Computed values

Calculations on TlO(OH) (Pmn21) with r2SCAN yield a crystallographic density D_x of 8.72 g/cc, a formation energy with respect to competing phases of 0 meV/atom and a cohesive energy E_c of 3.41 eV/atom.
In the lab, CdIn2O4 (Fd-3m) shows a density of 6.92 g/cm³ (spinel, powder). Calculations on spinel CdIn2O4 (Fd-3m, cubic) with r2SCAN yield a crystallographic density D_x of 6.93 g/cc, a formation energy with respect to competing phases of -17 meV/atom and a cohesive energy E_c of 4.14 eV/atom.
With r2SCAN, we obtain for matlockite-type SrClF (P4/nmm) a crystallographic density D_x of 3.97 g/cc, a formation energy with respect to competing phases of -57 meV/atom and a cohesive energy E_c of 4.93 eV/atom.
As measured, Na2TeO4 (Pbcn) has a density of 4.28 g/cm³ (orthorhombic, measured density). Calculations on Na2TeO4 (Pbcn, orthorhombic) with r²SCAN+rVV10 yield a crystallographic density D_x of 4.40 g/cc, a formation energy with respect to competing phases of -17 meV/atom and a cohesive energy E_c of 3.91 eV/atom.